First-principles data

compound	symmetry	system	method	result
PtVSe3Te	No. 6	-	r2SCAN+D3(BJ)+SOC	net spin moment 0.2 μB per atom
Ca2SnO4 (dicalcium stannate)	No. 55	(100) surface plane, 11.5 Å thick film	SG4	electron affinity (EA) 3.5 eV